Simulation summary

crystal  space group  case  functional  enthalpy of formation [eV per atom]
InAlPSb  #156  -  MACE-MPA-0 (machine-learned potential)  -0.16
InGaS₂  -  2D sheet  PBE+D3(BJ)  -0.57